DFT results

Formula & Symmetry & System & Method & Result \\
\hline
K3MoAsF5 & C2/m & - & r²SCAN+U & volume 20.0 Å³ per atom \\
Na3LuSb2 & I-42d & start: r²SCAN & GW (G₀W₀@r²SCAN) & calculated band gap 2.35 eV \\